{"formula": "Au₄In₃Pb₃", "sg": "P3m1", "xc": "DFT-r2SCAN", "net magnetic moment μ [μB/atom]": 0.00}